HfO2 in Pca21, F on O's site next to interstitial H, charge 0, at a 3-fold site of O, C1 symmetry, atom: the defect's F, with 1 H, 4 Hf and 5 O as neighbours
functional: r²SCAN
maximum eigenvalue of the atom's 3×3 on-site Hessian block (all other atoms frozen): 15.2 eV/Å²
on-site IFC (intermediate axis, other atoms fixed): 7.19 eV/Å²
on-site force constant along the softest direction (all other atoms fixed): 5.71 eV/Å²

wurtzite ZnO in P63mc, P on Zn's site, charge +3, C3v symmetry, atom: the defect's P, with 4 O as neighbours
functional: r²SCAN
remark: further local modes may be missing
maximum eigenvalue of the atom's 3×3 on-site Hessian block (all other atoms frozen): 54.7 eV/Å²
on-site IFC (intermediate axis, other atoms fixed): 54.4 eV/Å²
on-site force constant along the softest direction (all other atoms fixed): 51.9 eV/Å²

HfSiO4 in I41/amd, interstitial H next to interstitial H, charge 0, C2 symmetry, atom: the other of the defect's two H, with 1 H and 1 Hf as neighbours
functional: r²SCAN
maximum eigenvalue of the atom's 3×3 on-site Hessian block (all other atoms frozen): 37.6 eV/Å²
on-site IFC (intermediate axis, other atoms fixed): 3.81 eV/Å²
on-site force constant along the softest direction (all other atoms fixed): 2.54 eV/Å²
EZP(H) − EZP(D) in the harmonic approximation: 75 meV

β-silicon nitride, N vacancy adjacent to a H interstitial defect (V_N–H_i), charge -2, Cs symmetry, atom: the defect's H, with 1 Si as neighbours
functional: r²SCAN
maximum eigenvalue of the atom's 3×3 on-site Hessian block (all other atoms frozen): 12.8 eV/Å²
on-site IFC (intermediate axis, other atoms fixed): 3.97 eV/Å²
on-site force constant along the softest direction (all other atoms fixed): 2.86 eV/Å²
EZP(H) − EZP(D) in the harmonic approximation: 68 meV

4H-silicon carbide, C self-interstitial adjacent to a H interstitial defect (C_i–H_i), 4H polytype, charge -1, C1 symmetry, atom: the defect's H, with 1 C as neighbours
functional: r²SCAN
remark: further local modes may be missing
maximum eigenvalue of the atom's 3×3 on-site Hessian block (all other atoms frozen): 30.8 eV/Å²
on-site IFC (intermediate axis, other atoms fixed): 7.40 eV/Å²
on-site force constant along the softest direction (all other atoms fixed): 4.23 eV/Å²
EZP(H) − EZP(D) in the harmonic approximation: 95 meV

alpha-quartz SiO2 in P3221, Mg on Si's site next to N on O's site, charge -1, C1 symmetry, atom: the defect's N, with 1 Si and 1 Mg as neighbours
functional: r²SCAN
maximum eigenvalue of the atom's 3×3 on-site Hessian block (all other atoms frozen): 27.7 eV/Å²
on-site IFC (intermediate axis, other atoms fixed): 4.18 eV/Å²
on-site force constant along the softest direction (all other atoms fixed): 3.23 eV/Å²

C-type yttrium oxide, H interstitial defect (H_i), charge -1, C3 symmetry, atom: the defect's H, with 4 Y and 6 O as neighbours
functional: r²SCAN
maximum eigenvalue of the atom's 3×3 on-site Hessian block (all other atoms frozen): 4.69 eV/Å²
on-site IFC (intermediate axis, other atoms fixed): 4.66 eV/Å²
on-site force constant along the softest direction (all other atoms fixed): 3.49 eV/Å²
EZP(H) − EZP(D) in the harmonic approximation: 58 meV

cubic indium oxide, Ga-on-In substitution adjacent to an O self-interstitial (Ga_In–O_i), charge +2, C1 symmetry, atom: the defect's O, with 2 O and 1 Ga as neighbours
functional: r²SCAN
maximum eigenvalue of the atom's 3×3 on-site Hessian block (all other atoms frozen): 29.9 eV/Å²
on-site IFC (intermediate axis, other atoms fixed): 15.9 eV/Å²
on-site force constant along the softest direction (all other atoms fixed): 9.18 eV/Å²